First-principles data

manganese (No. 229) | PBE | density of states N(E) averaged over approximately E_F ± 0.2 eV: 2.191 states/eV per atom | average v_F: 3.119 10⁵ m/s
GeZrO₃ (No. 38) | PBEsol | volume per atom: 14.2 A^3/atom
Al3AsSb2 (Imm2) | revPBE | softest optical mode frequency at q = 0 (negative if unstable): 67.90 cm⁻¹
scandium tantalate (No. 88), +2.25% shear strain between [110] and [001] | r2SCAN | mean nearest-neighbour (NN) spacing: 1.941 Å | minimum distance from O to its nearest neighbors: 1.896 Å | longest O bond length in the first coordination shell: 1.900 Å